First-principles data

(001) Ag2HgSnS4 surface (space group I-42m, tetragonal)
functional: r2SCAN+rVV10
remark: may be polar
surface energy: 0.99 J/m²

ZnIn2GeN4 (space group I-42m, tetragonal)
functional: the study of doping limits (r2SCAN+rVV10, against HSE06's band edges)
n-type doping limit below the conduction-band bottom: -1.301 eV
p-type doping limit above the valence-band top: 1.37 eV

anti-Ruddlesden–Popper Ca4Bi2O, Ca monovacancy (V(Ca))
functional: a hydrogen-like model (on r2SCAN+rVV10's band mass)
remark: a hydrogen-like estimate
defect's acceptor level by DD-RSH-CAM, above the valence-band top: 0.01 eV
defect's deepest level by DD-RSH-CAM, from the nearer band edge: 0.03 eV

(0001) ZnMnTi2O6 surface (space group R3, rhombohedral)
functional: r2SCAN meta-GGA
surface energy: 0.81 J/m²

Na3Ir4Ge4 (space group I-43m, cubic)
functional: GGA-PBEsol
volume: 19.3 Å³ per atom

Ag2Ga2TeS3 (space group C2)
functional: the study of doping limits (r2SCAN, against HSE06's band edges)
n-type doping limit below the conduction-band bottom: 0.56 eV
p-type doping limit above the valence-band top: 0.18 eV
lower doping limit: 0.18 eV

AuZr15O32 (space group I-42m, tetragonal)
functional: r2SCAN meta-GGA
largest atomic moment: 0.99 μB
magnetisation: 0.00 T
lead of parallel spins over the best other order: -6 meV per magnetic atom

Ba16Zr3Ti12WO48 (space group R3m, rhombohedral)
functional: r2SCANh
computed band gap: 0.57 eV

SrIr6Si4 (space group P-6m2, hexagonal)
functional: a learned potential, on slabs that it relaxed and DFT didn't
mean surface energy of the equilibrium shape, from slabs that a learned potential relaxed and DFT didn't: 2.37 J/m²
share of the equilibrium shape on its main form of face, from slabs that a learned potential relaxed and DFT didn't: 51 %
flatness of the equilibrium shape, from slabs that a learned potential relaxed and DFT didn't: 1.08
elongation of the equilibrium shape, from slabs that a learned potential relaxed and DFT didn't: 1
sphericity of the equilibrium shape, from slabs that a learned potential relaxed and DFT didn't: 0.96

GdPt4In (space group F-43m, cubic)
functional: r2SCAN meta-GGA
formation energy: -0.87 eV per atom

Sr3Rh2Sn7 (space group Cmmm, orthorhombic)
functional: RPBE
remark: +0.21 eV on another face
adsorption energy of H by RPBE: -0.21 eV

ZrInSn (space group Cmcm, orthorhombic)
functional: r2SCAN meta-GGA
computed band gap: 0.00 eV

Y4Co4Ga (space group C2/m), temperature: 1600
functional: PET-OMat, by classical dynamics
mean linear thermal expansion from 300 K to 1600 K in dynamics under a universal potential: 13.6 10⁻⁶/K

SrMgF4 (space group Cmc21, orthorhombic)
functional: HSE06 hybrid DFT
computed least direct gap: 9.25 eV

K4(CO3)2·3H2O (space group C2/c, monoclinic)
functional: HSE06 hybrid DFT
computed least direct gap: 6.13 eV

SrGa2As2 (space group P63/mmc)
functional: r2SCAN meta-GGA
volume: 24.4 Å³ per atom

(107) Fe2Co2Al surface (space group I4/mmm, tetragonal)
functional: r2SCAN meta-GGA
surface energy: 2.82 J/m²

K3Mg2Cl7 (space group I4/mmm, tetragonal)
functional: r2SCAN+rVV10
bulk modulus: 31 GPa

BeHf6N4 (space group C2/m, monoclinic)
functional: r2SCAN meta-GGA
density: 12.86 g/cm³
energy above competing phases: 115 meV/atom
cohesive energy: 6.92 eV/atom
states at Fermi level: 0.29 per eV per atom

(111) Ni2PtGa surface (space group P4/mmm, tetragonal)
functional: r2SCAN meta-GGA
remark: on (111), O next to Ni, H to Pt
barrier to splitting adsorbed H2O in r2SCAN: 0.83 eV
barrier to splitting gaseous H2O in r2SCAN: 0.44 eV
transition-state energy for splitting H2O in r2SCAN: 0.436 eV

Ba3RuO6 (space group P21/c)
functional: r2SCAN meta-GGA
density: 6.06 g/cm³
energy above competing phases: 57 meV/atom
cohesive energy: 5.21 eV/atom

Cu3AsS4 (space group P-43m, cubic)
functional: r2SCAN meta-GGA
shear modulus: 31 GPa
Young's modulus: 83 GPa
measured: Cu3AsS4 (phase not stated): shear modulus 47.5 GPa (298 K, ultrasound), Young's modulus 132 GPa (298 K)

(01-15) Ag8InGa7O16 surface (space group R-3m, rhombohedral)
functional: r2SCAN meta-GGA
surface energy: 1.11 J/m²

CdIn2SnAs4 (space group I-42m, tetragonal)
functional: HSEsol
computed band gap: 0.33 eV

Nd3AlSe6 (space group Cmc21, orthorhombic)
functional: HSE06 hybrid DFT
remark: 4f levels left out
computed band gap: 2.46 eV

(010) Ca3Zn3Ga2 surface (space group Cmcm, orthorhombic)
functional: r2SCAN meta-GGA
adsorption energy of whole N2 in r2SCAN: -0.47 eV

Zr4NiZn (space group I422)
functional: r2SCAN meta-GGA
bulk modulus: 114 GPa

Fe5Ga2Si (space group C2/m)
functional: r2SCAN meta-GGA
density: 7.51 g/cm³
energy above competing phases: 105 meV/atom
cohesive energy: 4.27 eV/atom
states at Fermi level: 0.49 per eV per atom

Sc8PtAu2 (space group C2/m, monoclinic)
functional: r2SCAN meta-GGA
remark: the magnetic order is undecided
largest atomic moment: 0.24 μB
magnetisation: 0.00 T
size of the spin polarisation at Fermi level: 0.00 %
lead of parallel spins over the best other order: -2 meV per magnetic atom

beta-NiUO4
functional: r2SCAN+U+rVV10
formation energy: -2.62 eV per atom

(101) Ag2InBSe4 surface (space group I-4, tetragonal)
functional: r2SCAN+rVV10
surface energy: 0.40 J/m²

Ge (space group Fm-3m), no spin
functional: r2SCAN meta-GGA
formation energy: 0.58 eV per atom